Computed values

With DFT-PBEsol, we obtain for monoclinic Au₈AgSi₂ in C2/m a formation energy of 0.01 eV per atom.
With DFT-r2SCAN, we obtain for tetragonal WTa₆ in I4/mmm a DOS near EF (about ±0.2 eV) of 1.127 states/eV per atom.